Calculated properties

intermetallic Zr4RuRh3 (Amm2) by DFT-PBEsol (remark: doubtful: the cell and its end members may not have kept one structure) -> formation energy referenced to the Cmcm phases of ZrRh and ZrRu -26.97 meV atom⁻¹